DFT results

Q: What does hybrid DFT (HSE06) give for MgAlAsSe (Pmm2)?
A: The average volume per atom is 24.5 Å³ per atom.